intermetallic Ba₂Au₃InGa₄ (P4̄m2), neutral Ga_Au (5-fold site), relative to the pure elements, supercell of 30 atoms / r2SCAN+SOC (remark: doubtful: it includes the strain energy of another functional's geometry) / E_f 0.38 eV
titanium gold hydride (Ti₃AuH₃) (Pm3̄n), neutral Va_Au, relative to the pure elements, supercell of 28 atoms / r2SCAN+SOC (remark: doubtful: it includes the strain energy of another functional's geometry) / E_f 3.66 eV